[PBEsol] Si: silicon with 1 C and 2 N added, and 1 Si removed, structure 63ed24: ΔE vs. initial structure = 1.61 eV